Computed values

Calculations on V replacing Zr at the I_2 fault, (0001) plane, in zirconium (space group P6₃/mmc, #194) with PBEsol on r²SCAN geometries (remark: not checked against measurements; this method finds another magnetic state) yield a segregation energy at the site closest to the fault plane (negative = bound) of -0.042 eV and a minimum segregation energy among sites near the fault, negative if attractive of -0.077 eV.
Calculations on polar orthorhombic (Pca21) HfO2 with Fe on 12.5% of the cation sites and compensating vacancies on 3.12% of the O sites (stress-free, one quasi-random Hf28Fe4O62 cell, single domain, axis 1 the long one and 3 along the polarization as counted from fluorite) with r2SCAN (remark: not checked against measurements) yield a C44 of 77 GPa, a C55 of 59 GPa and a C66 of 91 GPa.
With HSE06, we obtain for the tetragonal polymorph of ZrO₂ (P42/nmc) with 6.25% of its cation sites taken by Ga and 6.25% by Nb (fully relaxed, single Zr₂₈Ga₂Nb₂O₆₄ SQS) (remark: not checked against measurements; the tetragonal cell is distorted, and is tetragonal only on average) a minimum pseudocubic lattice parameter of 5.061 angstrom, a b_pc (a_pc ≤ b_pc ≤ c_pc) of 5.064 angstrom and a longest pseudocubic axis of 5.252 angstrom.
Calculations on B on Ga's site next to a vacancy of Ga in wurtzite GaN (space group P63mc) (net spin 3 μB at charge 0 and 2 μB at charge -1, in a metastable form at charge -1) with DD-r²SCAN (remark: the spin is unsure; such values missed their lab check) yield an E(q = 0, R_eq of q = -1) − E(q = 0, R_eq of q = 0) of 0.54 eV, a Huang-Rhys parameter for charge state 0, from the relaxed geometry of charge state -1 of 13, an effective mode energy in charge state 0, one-dimensional 0/-1 configuration coordinate of 35 meV, an E(q = -1, R_eq of q = 0) − E(q = -1, R_eq of q = -1) of 0.57 eV, a Huang-Rhys parameter for charge state -1, from the relaxed geometry of charge state 0 of 13 and an effective mode energy in charge state -1, one-dimensional 0/-1 configuration coordinate of 38 meV.